DFT results

| crystal | symmetry | system | method | remark | VBM depth below vacuum [eV] |
|---|---|---|---|---|---|
| Tl3SeF(010) surface | P21/m | slab thickness = 4.2 Å | HSE06 | - | 4.55 |
| magnesium cadmium zinc sulfide (MgCd3Zn2S6) | P31m | (10-10) slab, slab thickness = 17.9 Å | EV93 | - | 5.81 |
| Hg2Zn2SeTe3(11-20) surface | P3m1 | slab thickness = 4.4 Å | r2SCAN+D3(BJ) | - | 5.71 |
| RhSbS | P213 | (001) surface, 12.0 Å film | r2SCAN | - | 5.02 |
| KBiSSe(11-20) surface | R3m | slab thickness = 4.2 Å | r2SCAN | - | 4.65 |
| RbClF(001) surface | I4/mmm | slab thickness = 9.2 Å | MS-PBEl | - | 5.84 |
| barium tin telluride (BaSn2Te3) | P-3m1 | (11-20) slab, slab thickness = 9.2 Å | optB88-vdW | - | 4.17 |
| manganese platinum selenide (MnPt2Se6) | C2/m | 2D slab, 2L | HSE06 | - | 5.55 |
| Sn3Se2S4 | P-1 | 2D slab, 2L | SCAN | - | 6.75 |
| gallium aluminum antimonide (Ga4AlSb5) | I-4m2 | (100) slab, slab thickness = 6.5 Å | HSE06 | - | 5.03 |
| ilmenite-type SnTiO3 | R-3 | sheet, 2 layers | HSE06 | - | 5.10 |
| rubidium thallium iodide (RbTlI2) | R3m | (11-20) slab, slab thickness = 12.3 Å | PBEsol | - | 5.01 |
| SnPtO4 | I41md | (110) surface, 6.9 Å film | HSE06 | - | 7.83 |
| Ge2O3 | - | neutral Ge vacancy (3-fold site) in a sheet, 30-atom cell | LAK | - | 6.48 |
| lead tin selenide (Pb3SnSe4) | C2/m | (010) slab, slab thickness = 8.6 Å | LDA | - | 4.74 |
| BeZn2Se2Te(11-20) surface | P3m1 | slab thickness = 9.9 Å | HSE06 | - | 6.11 |
| NaH2I | P21/m | 2D slab, 2L | HSE06+D3 | - | 6.61 |
| sodium gold selenide (NaAuSe2) | P21/c | (010) slab, slab thickness = 8.4 Å | HSE06 | - | 5.22 |
| Ga2NP(010) surface | Cm | slab thickness = 5.3 Å | r2SCAN | - | 5.51 |
| titanium mercury bromide (Ti2HgBr4) | C2/m | (010) slab, slab thickness = 3.4 Å | PBEsol | - | 3.80 |
| MgCd2HgTe4 | R3m | (11-20) surface, 6.9 Å film | PBEsol | - | 5.23 |
| CoC4N2H8O4 | C2/m | 2D slab, layer number N = 1 | rVV10 | - | 4.79 |
| Pb3CdSSe3(010) surface | Cm | slab thickness = 8.4 Å | r2SCAN+rVV10 | - | 4.98 |
| indium chromium sulfide (InCrS3) | - | neutral S vacancy (next to 1 Cr and 2 In) in a sheet, 20-atom supercell | PBEsol | doubtful: this method may have relaxed the cell to another structure than the given one | 5.77 |